Calculated properties

Compound & Space group & Functional & Result \\
\hline
C₉H₁₂O₅ & P2₁ & HSE06 hybrid DFT & computed lowest direct bandgap 6.61 eV; computed SOC-corrected band gap 6.33 eV \\
Cs₃CoN₆O₁₂ & Fm3̄ & r²SCAN+U & bulk modulus K 20 GPa \\
La-Fe-Al compound LaFe₉Al₂ & P4/mbm & r2SCAN meta-GGA & mean atoms-in-molecules (AIM) basin volume for La 20.3 Å^3; mean atoms-in-molecules (AIM) basin volume for Fe 14.2 Å^3; mean atoms-in-molecules (AIM) basin volume for Al 12.3 Å^3 \\
Al₂NiTeO₆ & C2/c & HSE06 hybrid DFT & max abs(m) in Ni atomic spheres 1.72 μB \\